With PBE, we obtain for BiSbSeTe$_{2}$ (P$\bar{1}$) a lattice parameter a of 4.316 Å, a unit-cell parameter b of 7.472 Å and a lattice parameter c of 10.99 Å.
With PBEsol, we obtain for Li4H4SeSO10 (P1) a cell volume per atom of 10.7 Å^3/atom.
Calculations on an iron dopant on a nickel site (FeNi) in ilmenite-type nickel titanate (25% Fe-doped) with r2SCAN+rVV10 (remark: not the ground state) yield a net spin magnetisation per cell of 10 μ_B and a maximum atom-resolved spin moment of 3.479 μ_B.
With PET-OMat-S (machine-learned potential), we obtain for the (10$\bar{1}$0) hexagonal rhenium diboride surface (P6$_{3}$/mmc) (t$_{film}$ = 7.6 Å) a surface energy of 3.10 J m⁻².